DFT results

Calculations on AlGa3O4F4 (P-6m2) with SevenNet-0 (machine-learned potential) yield a bulk modulus of 146 GPa.
With DFT (PBEsol), we obtain for AgPS (Pnma, No. 62) a bulk modulus of 67 GPa.